formula  symmetry  case  method  remark  result
YRh2Pt  C2/m  Co substituting for Pt (site 1 of 2), 1 in 9  r²SCAN  -  density of states within about 0.4 eV of the Fermi energy 0.666 states/eV per atom; spin polarisation of the electronic states near the Fermi level -4.05 %; total spin magnetic moment of the cell 1.449 μB; largest local spin magnetic moment μ_spin 1.835 μB
HgSnBi2 (110)  Fm-3m  film 13.5 angstroms in thickness  r²SCAN  -  γ_surf 0.1 J/m²
TaVCrC2  R3m  (11-20) surface, 4.5 Å film  HISS  -  computed Eg 0.0 eV
RuSnSe  -  slab model of the (010) surface, ~9 Å thick, indexed on the ordered crystal's axes, outermost Se replaced by S  GGA-PBEsol  -  mean nearest-neighbour distance 2.408 Å; out-of-plane distance between the outermost atoms 7.854 Å; nearest-neighbour distance from a substitution site to the rest of the slab 2.235 Å
LiMgCl2Br (010)  P2_1/m  film 7.5 angstroms in thickness  HSE06  -  electron affinity 2.2 eV
Hf2PdSi2  C2/m  Ge substituting for Si (next to 5 Hf, 3 Pd and 1 Si), 1 in 12  BEEF-vdW  -  density of states within about 0.4 eV of the Fermi energy 0.416 states/eV per atom
TaMo4CN4  P3m1  -  PBEsol+DMFT  -  largest paramagnetic-state d-shell local moment at long times 0.114 μB; maximum instantaneous local moment of a d shell 1.698 μB
ordered ZnS0.75Se0.25  P6_3mc  As replacing Se, sublattice concentration 1/6  LDA  doubtful: it includes the strain energy of another functional's geometry  ΔE_sub 1.9 eV
α-pentatantalum trisilicide  I4/mcm  Fe replacing Ta (site 3 of 3), 10% Fe doping  r²SCAN  -  a 6.514 Å; c lattice constant 11.76 Å; average of the 11 shortest interatomic distances from the doping site 2.834 Å; ΔV_atom/V_atom -1.290 %
CaCo4In6 (001)  I-42m  film 14.3 angstroms in thickness  HISS  -  density of states within about 0.2 eV of the Fermi energy 0.360 states/eV per atom; spin polarisation of the electronic states near the Fermi level 12.38 %; largest local spin magnetic moment μ_spin 1.932 μB
YCoSn  Pnma  -  r²SCAN  -  a 7.311 Å; unit-cell edge length b 4.533 Å; c lattice constant 7.274 Å; calculated density 7.345 g/cm³; mean nearest-neighbour distance 2.681 Å; minimum nearest-neighbour distance 2.589 Å
Co2NiCu2  R-3m  -  GGA-PBEsol  -  lowest optical phonon frequency at Γ (imaginary shown as negative) 83.40 1/cm